Computed values

[PBEsol ΔSCF on r²SCAN geometries] GaN, Vac(N)-B(Ga) associate, charge +1, atom: Ga with 3 N at 1.95 to 1.96 Å, 1.8 Å from the defect (remark: such values missed their lab check, which had only other elements): core-level Ga 2p binding-energy shift (relative to the perfect crystal) = 0.39 eV
[r²SCAN ΔSCF] amorphous GaZnO_x (Ga/Zn = 1/1), Ga atom (neighbours O at 1.80, 1.82, 1.83 and 1.88 Å; nearest metal Ga at 2.90 Å; 2.25 Å from the defect) at interstitial H (charge +1; as a hydroxyl; nearest metals Ga at 2.2 Å, Zn at 2.4 Å, Zn at 2.5 Å, Zn at 2.6 Å and Ga at 2.7 Å) (remark: not checked against measurements; a learned potential made the glass; without the cell's charged background, about 0.2 eV higher per unit of positive charge): core-level Ga 2p binding-energy shift (relative to its element's mean in the defect-free film) = 0.73 eV
[LAK ΔSCF on r²SCAN geometries] amorphous GaZnO_x (Ga/Zn = 1/2), Ga atom (with a share of the trapped electrons; neighbours O at 1.83, 1.90 and 1.91 Å; nearest metal Ga at 2.46 Å; 1.74 Å from the defect) at an O vacancy holding one H (charge -1; as H on metal; the missing O was bonded to 2 Ga and 1 Zn; nearest metals Ga at 1.6 Å, Ga at 1.7 Å, Zn at 2.1 Å, Zn at 2.6 Å and Zn at 3.5 Å) (remark: not checked against measurements; a learned potential made the glass; metals trap two of the electrons, and in HSE06 such forms are almost never as stable as charge +1; without the cell's charged background, about 0.2 eV higher per unit of positive charge): core-level Ga 2p binding-energy shift (relative to its element's mean in the defect-free film) = -0.64 eV
[r²SCAN ΔSCF on HSE06 geometries] amorphous HfO2 on amorphous InGaZn4O7, Ga atom (bonded to 3 O at 1.84 to 1.94 Å and 1 N at 1.86 Å; bonded to the added N; 0.2 Å into the amorphous HfO2 from the interface) at an O vacancy with 2 N in place of 2 O beside it (charge +2; 0.8 Å into the amorphous InGaZn4O7 from the interface) in a stack (remark: atoms' shifts narrowly missed their lab check; one small model of the interface; includes a wider rearrangement of the stack; atoms move off their sites): core-level Ga 2p binding-energy shift (relative to the same atom without the defect) = 0.08 eV
[HSE06 ΔSCF on r²SCAN geometries] amorphous InGaZnO4 of low density (5.53 g/cm³), Ga atom (neighbours O at 1.85, 1.89, 1.91 and 2.03 Å; H at 1.69 Å; nearest metal In at 2.95 Å; 1.69 Å from the defect) at an O vacancy holding one H (charge -1; as H on metal; the missing O was bonded to 3 In and 1 Ga; nearest metals Ga at 2.0 Å, In at 2.2 Å, In at 2.3 Å, In at 2.7 Å and In at 3.0 Å) (remark: not checked against measurements; a learned potential made the glass; metals trap two of the electrons, and in HSE06 such forms are almost never as stable as charge +1; without the cell's charged background, about 0.2 eV higher per unit of positive charge): core-level Ga 2p binding-energy shift (relative to its element's mean in the defect-free film) = -0.34 eV
[HSE06 ΔSCF on r²SCAN geometries] zinc-blende GaAs [F-43m], interstitial H, charge +1, atom: Ga with 1 H at 1.87 Å and 3 As at 2.40 Å, 1.9 Å from the defect (remark: such values missed their lab check, which had only other elements; one k-point can split like atoms by about 0.3 eV): core-level Ga 2p binding-energy shift (relative to the perfect crystal) = 0.80 eV
[r²SCAN ΔSCF] amorphous In-Ga oxide (In:Ga = 1:1), Ga atom (with a share of the trapped electrons; neighbours O at 1.89, 1.90 and 1.92 Å; nearest metal Ga at 2.50 Å; 1.72 Å from the defect) at an O vacancy (charge 0; the missing O was bonded to 3 Ga; nearest metals Ga at 1.5 Å, Ga at 1.7 Å, Ga at 2.5 Å, In at 3.0 Å and Ga at 3.3 Å) (remark: not checked against measurements; a learned potential made the glass): core-level Ga 2p binding-energy shift (relative to its element's mean in the defect-free film) = -0.43 eV
[r²SCAN ΔSCF] amorphous In-Ga-Zn oxide (In:Ga:Zn = 2:3:1), metal atom (of those within 4 Å) whose 1s level changes most at an O vacancy (charge +2) (remark: not checked against measurements; a learned potential made the glass; without the cell's charged background, about 0.2 eV higher per unit of positive charge; some sites include a lasting rearrangement of the glass): core-level Ga 2p binding-energy shift (relative to its element's mean in the defect-free film, mean over 6 sites where that is Ga) = 0.30 eV, core-level Ga 2p binding-energy shift (relative to its element's mean in the defect-free film, lowest of 6 sites where that is Ga) = -0.41 eV, core-level Ga 2p binding-energy shift (relative to its element's mean in the defect-free film, highest of 6 sites where that is Ga) = 0.65 eV